Crystal & Symmetry & System & Method & Result \\
\hline
Sc2OsAg & P4/mmm & - & TM & D(E) averaged from about 0.2 eV below to about 0.2 eV above E_F 0.471 states/eV per atom; mean carrier speed at the Fermi energy 5.369 10⁵ m/s \\
Mn2Fe9Co & P-6m2 & [0001] axis strained by -4.5%, remaining dimensions unchanged & PBEsol & avg. NN distance r_NN 2.311 Å; distance from manganese to the closest atom in its first coordination shell 2.320 Å; longest center-to-vertex distance in the Mn coordination polyhedron 2.433 Å \\